Computed values

HfMoCo2Si4 in Pmmm by DFT-PBEsol => lowest optical phonon at the zone centre (negative if imaginary) -96.57 cm⁻¹
NbCoSi in F-43m by DFT-PBEsol => lowest optical phonon at the zone centre (negative if imaginary) 292.9 cm⁻¹
TiAg5 in Cmmm by DFT-PBEsol => lowest optical phonon at the zone centre (negative if imaginary) 92.95 cm⁻¹
Sc3Sb2Bi in P63/mmc by MACE-MPA-0 (machine-learned potential) => lowest optical phonon at the zone centre (negative if imaginary) 41.91 cm⁻¹
Pt5ZnAl2 in Cmmm by PET-OMat-S (machine-learned potential) => lowest optical phonon at the zone centre (negative if imaginary) 32.99 cm⁻¹
beta-CuAlO2 by MACE-MPA-0 (machine-learned potential) => lowest optical phonon at the zone centre (negative if imaginary) 36.15 cm⁻¹
Co5Ni in Cmmm by SevenNet-0 (machine-learned potential) => lowest optical phonon at the zone centre (negative if imaginary) 134.3 cm⁻¹
Si6H22N2O6P2 in P21/c by MACE-MPA-0+D3(BJ) (machine-learned potential) (remark: doubtful: it relaxed to a cell whose proportions differ from the given one's by over 8%) => lowest optical phonon at the zone centre (negative if imaginary) 24.93 cm⁻¹
SrIn4As2 in C2/m by PET-OMat-S (machine-learned potential) => lowest optical phonon at the zone centre (negative if imaginary) 29.43 cm⁻¹
AgScSe2 in P42/m by SevenNet-0 (machine-learned potential) => lowest optical phonon at the zone centre (negative if imaginary) 24.65 cm⁻¹
PtAuBi2 in P-3m1 by DFT-PBEsol => lowest optical phonon at the zone centre (negative if imaginary) 59.60 cm⁻¹
CdMnSi in P4/nmm by DFT-PBEsol (remark: not the ground state) => lowest optical phonon at the zone centre (negative if imaginary) 88.96 cm⁻¹
Na2FeH4 in I4/mmm by DFT-PBEsol => lowest optical phonon at the zone centre (negative if imaginary) 172.8 cm⁻¹
BaSrAl4Se4Te4 in C222 by PET-MAD-S 1.6 (machine-learned potential) => lowest optical phonon at the zone centre (negative if imaginary) 22.26 cm⁻¹
Co2PtNi in Pmmm by PET-OMat-S (machine-learned potential) => lowest optical phonon at the zone centre (negative if imaginary) 112.9 cm⁻¹
LiAgAl2Se4 in I-4 by DFT-PBEsol => lowest optical phonon at the zone centre (negative if imaginary) 44.22 cm⁻¹, mean electronic relative permittivity 6.126, long-wavelength refractive index (mean over directions) 2.475, birefringence (extraordinary less ordinary index) -0.016